unsupported (11-20) slab of corundum-type α-Ga2O3 (space group R-3c) containing 10 cation layers, indexed on a 5.0 × 5.0 × 13.4 Å cell, bare by one-shot HSE06 on r2SCAN+rVV10 orbitals and geometries (remark: not checked against measurements; the k-mesh can miss a band edge) => ionization energy averaged over both surfaces 8.28 eV, EA (average of both surfaces) 4.65 eV, calculated bandgap (counting any surface states) 3.63 eV
oxygen vacancy in 3:1:2 amorphous In-Mg-Zn oxide (In:Mg:Zn cation ratio), mean over sites by HSE06 (relaxed in HSE06) (remark: a learned potential made the glass; not checked against measurements) => minimum single-hop barrier for vacancy migration, q = +2 0.76 eV
non-crystalline Al2O3 layer over a non-crystalline InGa3Zn2O8 underlayer, O atom (bonded to 1 Ga at 1.84 Å and 2 Zn at 1.89 to 1.92 Å; 2.7 Å from the defect's centre; 1.4 Å into the amorphous InGa3Zn2O8 from the interface) at a Ga vacancy with added H (charge -2; 1.6 Å into the amorphous InGa3Zn2O8 from the interface) in a stack by HSE06 ΔSCF (remark: atoms' shifts narrowly missed their lab check; one small model of the interface; includes a wider rearrangement of the stack; atoms move off their sites) => change in the same atom's O 1s binding energy on introducing the defect -1.05 eV
the aqueous cleavage of the Ga-N bond of Ga(OH)2(H2O)-NHGa(OH)2(H2O) (a cluster model of GaN) by H2SO4, 3 further explicit waters, etchant at 1 mol/L, its parts already together, a path on which the metal first binds the new group by r2SCAN-D4/SMD//B3LYP-D4 (remark: this method missed its lab check; the metal has fewer neighbors than in many solids, so may react far more easily than its film; the metal may hold too few waters; ωB97M-V's barriers on metals are below measured ones; forms with a further bridge, which can be much lower, were left out) => Gibbs free energy barrier at 25 °C (largest rise from the reactants or any preceding minimum) 81.6 kJ/mol, per-bond log10 TST rate (rate in s⁻¹) for 1 M preassociated etchant at T = 25 °C -1.5
thermal ALD of Ti5Si3 on Si/Ti-terminated Ti5Si3(0001) from TiCpCl3, then SiH3N(CH3)2, doses: 10 Pa for 2 s then 100 Pa for 10 s, with 5 s purges by a mean-field microkinetic model on r2SCAN+rVV10//rev-vdW-DF2 (worse than guessing on published processes) (remark: this model missed its lab check; the model has no sink for the precursor's carbon, so any that stays limits growth; no growth of Ti5Si3, with solid TiC favoured; that may be false, as this functional puts deposition too far uphill) => net per-cycle Si growth at 200 °C 0.00 atoms/nm², net per-cycle Ti growth at 200 °C 0.00 atoms/nm²
α-cristobalite SiO2(101) with 4.9 single silanols per nm², band of the Si-O stretch of OH bonded to Si (mixed with the motion of the slab's own bonds; bend of OH bonded to Si; 5 modes per cell) at the reacting site before the step O-Ru(C5H5)* + HCOOH → O-Ru(O2CH)* + CpH (earlier: RuCp2 binds at O-H and loses Cp as CpH), 1.6 nm² cell by GGA-PBEsol (remark: not checked against measurements; rough, from few k-points) => IR intensity per cell summed over both in-plane directions 620 km/mol
Ce-doped polar orthorhombic HfO2 (Pca2₁) with Ce on 12.5% of cation sites, (001) film at -2% biaxial strain, one quasi-random Hf28Ce4O64 cell, uniform polarization reversal with the polar and spacer layers swapping roles by GGA-PBEsol (remark: not checked against measurements) => barrier height for polarization switching 51.7 meV per formula unit, energy difference between the reversed and initial states at fixed dopant positions 7.5 meV per formula unit, half the switched polarization along c 53.6 μC/cm2
Li segregant at the N-terminated Cu(111)/TiN(111) coincidence interface, one solute atom per 0.66 nm², matched at 4:3 surface cells, rotated by 30°, TiN strained by -2.4% and -2.4% by GGA-PBEsol (remark: the same calculation in r2SCAN missed its lab check; an idealized interface, with no sites tried inside the TiN) => solute-induced change in the work of separation per solute atom in the Rice-Wang model, solute on the TiN side after fracture (negative = embrittling) -2.05 eV
the reaction Al(CH3CH(CH2)CH3)3F* → Al(CH3CH(CH2)CH3)2F* + CH3CH(CH2)CH3* on Al-terminated D023-ZrAl3(110) by RPBE//rev-vdW-DF2 (remark: this method puts whole depositions too far uphill) => surface reaction energy ΔE, each adsorbate in its own cell -0.21 eV
alpha-Al2O3 in No. 167, Y-for-Al substitution paired with interstitial O (Y_Al–O_i), charge +1, spin 1/2, about C1 symmetry, nucleus: Y with 10 O at 2.02 to 3.05 Å, part of the defect, 2.45 Å from the atom with the most spin by HSE06 hybrid DFT (remark: the isotropic part lacks core polarization) => ⁸⁹Y isotropic hyperfine coupling constant 5.41 MHz, axial component b of the ⁸⁹Y hyperfine tensor (where A∥ = a + 2b) 0.25 MHz
parallel MoSi2N4 bilayer sliding from AbBcBbA BcCaCcB to AbBcBbA CaAbAaC stacking, under a vertical pressure of 1 GPa, sites lettered from the bottom, anions in capitals by optB86b-vdW (remark: not checked against measurements; this method probably binds layers somewhat too strongly) => sliding energy barrier 15.17 meV per unit cell, barrier height per unit area along the sliding path 2.079 meV/Å²
Ti-doped polar orthorhombic Hf0.5Zr0.5O2 (Pca2₁) with Ti on 12.5% of cation sites, (111) film at +2% biaxial strain, one quasi-random Hf14Zr14Ti4O64 cell by GGA-PBEsol (remark: not checked against measurements) => average clamped static dielectric constant 40.3, static dielectric constant normal to the film at fixed strain 38.9, average high-frequency dielectric constant ε∞ 5.54, clamped static relative permittivity along a (long axis) 28.3, static dielectric constant along b at fixed strain 42.9, εcc(0) at fixed strain, c being the polar axis 49.6